Al$_{4}$As$_{7}$Ga$_{4}$Sb [Cm], neutral As vacancy ($\mathrm{V_{As}}$) (site 1 of 7), 32-atom cell by r2SCAN => average outward relaxation of the first-neighbor shell around the defect -0.177 Å, maximum host-atom displacement 0.585 Å
Al$_{3}$Ga$_{5}$Sb$_{8}$ [Cmm2], neutral Al antisite on the Sb site ($\mathrm{Al_{Sb}}$) (next to 2 Al and 2 Ga), 32-atom cell by r2SCAN => average outward relaxation of the first-neighbor shell around the defect -0.083 Å, maximum host-atom displacement 0.112 Å
EuGa$_{4}$ [I4/mmm], neutral Ga antisite on the Eu site ($\mathrm{Ga_{Eu}}$), 25-atom cell by PBEsol => average outward relaxation of the first-neighbor shell around the defect -0.016 Å, maximum host-atom displacement 0.155 Å
Br$_{4}$HgNa$_{2}$ [Cmmm], neutral Hg antisite on the Na site ($\mathrm{Hg_{Na}}$), 28-atom cell by r2SCAN => average outward relaxation of the first-neighbor shell around the defect 0.105 Å, maximum host-atom displacement 0.119 Å